Simulation summary

SrAu2SnS4 [I222] / BEEF-vdW / orientationally averaged effective hole mass (harmonic average): 0.872 mₑ
AlGaInP3 [Cmc21, No. 36] / DFT (PBEsol) / orientationally averaged effective hole mass (harmonic average): 0.294 mₑ / Hill shear modulus: 41.45 GPa / E_VRH: 105.8 GPa / Poisson's ratio (Hill): 0.276 / Vickers hardness predicted by an empirical model: 6.259 GPa
BiSeBr [P3m1] / TPSS / orientationally averaged effective hole mass (harmonic average): 1.014 mₑ
MgCdI4 [P2/m] / rev-vdW-DF2 (remark: doubtful: two programs disagree under rev-vdW-DF2) / orientationally averaged effective hole mass (harmonic average): 1.487 mₑ
Br4InOTa [C2, No. 5], two-dimensional structure, 1 layer / rVV10 (remark: doubtful) / orientationally averaged effective hole mass (harmonic average): 0.466 mₑ
C4Mg3N8Zn [R-3m, No. 166] / DFT (r2SCAN) (remark: doubtful) / orientationally averaged effective hole mass (harmonic average): 0.923 mₑ
GaIn5Se5Te [Cm, No. 8] / r2SCAN+D3(BJ) / orientationally averaged effective hole mass (harmonic average): 0.226 mₑ
Al3As8GaSr6 [P1, No. 1] / DFT (r2SCAN) / orientationally averaged effective hole mass (harmonic average): 0.311 mₑ / formation energy referenced to the C2/c phases of Sr3Ga2As4 and Sr3Al2As4: 0.275 meV atom⁻¹
BaN4WZr [P21/m, No. 11] / r2SCAN+SOC (remark: doubtful) / orientationally averaged effective hole mass (harmonic average): 1.578 mₑ
S2TeTl2 [Cmc21, No. 36] / DFT (r2SCAN) (remark: doubtful) / orientationally averaged effective hole mass (harmonic average): 1.138 mₑ
H4IN phase III, two-dimensional structure, 1 layer / BEEF-vdW / orientationally averaged effective hole mass (harmonic average): 6.146 mₑ
U2S3OCl4 [R3m] / r2SCAN+D3(BJ) (remark: doubtful) / orientationally averaged effective hole mass (harmonic average): 3.953 mₑ
S2Zr [R-3m, No. 166], two-dimensional structure, 3 layers / r2SCAN+D3(BJ) / orientationally averaged effective hole mass (harmonic average): 0.298 mₑ
TlAgSnFCl5 [Imm2] / DFT (PBEsol) (remark: doubtful) / orientationally averaged effective hole mass (harmonic average): 1.208 mₑ
Rh4BiP3S4 [R3] / DFT (PBEsol) / orientationally averaged effective hole mass (harmonic average): 0.471 mₑ / 50th-percentile optical transition energy: 2.938 eV / formation energy referenced to the P213 phases of RhBiS and RhPS: 91.88 meV atom⁻¹
Al2GaPSb2 [Imm2, No. 44] / DFT (PBEsol) / orientationally averaged effective hole mass (harmonic average): 0.158 mₑ / Hill shear modulus: 34.00 GPa / E_VRH: 86.03 GPa / Poisson's ratio (Hill): 0.265 / v_L (polycrystal): 4.990 km s⁻¹ / isotropic aggregate V_S: 2.821 km s⁻¹
Sr2ScO3F [P4/nmm] / r2SCAN+D3(BJ)-ATM / orientationally averaged effective hole mass (harmonic average): 1.717 mₑ
Ba3Bi2Li2NaSb [Amm2, No. 38] / WC / orientationally averaged effective hole mass (harmonic average): 0.159 mₑ / formation energy referenced to the P-62m phases of Na3Ba3SbBi2 and Li3Ba3SbBi2: -1.014 meV atom⁻¹
Sr8S2TeSe5 [Immm] / DFT (r2SCAN) / orientationally averaged effective hole mass (harmonic average): 0.489 mₑ / formation energy referenced to the Cmmm phases of Sr4SSe3 and Sr4STe3: 5.873 meV atom⁻¹
CsCuSe [Cmcm] / DFT (r2SCAN) (remark: doubtful) / orientationally averaged effective hole mass (harmonic average): 0.589 mₑ
Bi4SbScTe9 [Cm, No. 8] / r2SCAN+D3(BJ) / orientationally averaged effective hole mass (harmonic average): 0.332 mₑ
Li2MgS4Si [I-42m, No. 121] / DFT-LDA / orientationally averaged effective hole mass (harmonic average): 1.427 mₑ
Li2MgS3SeSi [Cm, No. 8] / TASK (remark: doubtful) / orientationally averaged effective hole mass (harmonic average): 1.466 mₑ
ZrTiS4 [P2/m], sheet, 1 layer / rev-vdW-DF2 / orientationally averaged effective hole mass (harmonic average): 0.195 mₑ
Al2Ca3O6 [I4/mmm, No. 139] / WC / orientationally averaged effective hole mass (harmonic average): 1.008 mₑ
GaNaSi [P63/mmc, No. 194] / DFT (PBEsol) (remark: doubtful: the gap is so narrow that the bands may be inverted) / orientationally averaged effective hole mass (harmonic average): 0.181 mₑ
NaCN4H3O [Pmma], sheet, 2 layers / MS1 (remark: doubtful) / orientationally averaged effective hole mass (harmonic average): 2.252 mₑ
Au2AsPO8 [C2] / DFT (r2SCAN) (remark: doubtful) / orientationally averaged effective hole mass (harmonic average): 2.517 mₑ
CdI2O2Pb2 [C2/m, No. 12] / OFR2 / orientationally averaged effective hole mass (harmonic average): 1.119 mₑ
BaF12Mn2Sr [R-3m, No. 166] / SOGGA11 (remark: doubtful) / orientationally averaged effective hole mass (harmonic average): 6.813 mₑ
Br6Li2Pd [P-31m, No. 162] / DFT-LDA / orientationally averaged effective hole mass (harmonic average): 1.697 mₑ / elastic stiffness constant C11: 44.28 GPa / elastic stiffness constant C12: 12.01 GPa / elastic stiffness constant C13: 6.49 GPa / elastic stiffness constant C33: 21.80 GPa
H4PdRb2 [I4/mmm, No. 139] / DFT (PBEsol) (remark: doubtful) / orientationally averaged effective hole mass (harmonic average): 7.065 mₑ